{"compound": "hexagonal ordered WSe₁.₅S₀.₅", "space_group": "P-6m2, #187", "method": "HSE06+SOC", "S_undoped(600 K) [μV/K]": -148, "S_undoped(900 K) [μV/K]": -104}